Calculations on Mn₂O₃Pb (C2/c) with r2SCAN+U yield a V/N of 17.4 Å³ per atom.
Calculations on Sr2As (R-3m) with DFT (r2SCAN) yield a magnetization M of 0.00 μB per atom.
Calculations on AsCaLi₃Te (Pmc2₁) with DFT (r2SCAN) yield a magnetization M of 0.00 μB per atom.
Calculations on ordered WTe₁.₅Se₀.₅ (Pmn2₁) with hybrid DFT (HSE06) yield a calculated bandgap energy of 0.00 eV.
Calculations on BrLaTe (P4/nmm) with r2SCAN+rVV10 yield a formation enthalpy of -2.05 eV atom⁻¹.
With hybrid DFT (HSE06), we obtain for Cl₈ISb (Cm) a calculated minimum direct band gap of 2.69 eV.
With r2SCAN+rVV10, we obtain for Ca₄I₅Sb (C2/m) a V/N of 37.8 Å³ per atom.
With r2SCAN+rVV10, we obtain for AgTe3I (Pmna) a magnetization M of 0.00 μB per atom.
Calculations on BMoO₄ (I4₁/amd) with DFT (r2SCAN) yield a shear modulus of 134 GPa and an elastic modulus of 343 GPa.
With DFT (r2SCAN), we obtain for half-Heusler LuPdSb (F-43m) a V/N of 22.7 Å³ per atom.
Calculations on Os₃ScY₂ (P6₃/mmc) (no spin) with DFT (r2SCAN) yield a ρ of 11.50 g/cm^3, an atomisation energy per atom of 6.36 eV atom⁻¹ and a Fermi-level density of states of 1.16 per eV per atom.
With r2SCAN+rVV10, we obtain for AsSbSe₃ (R3m) a calculated bandgap energy of 0.50 eV.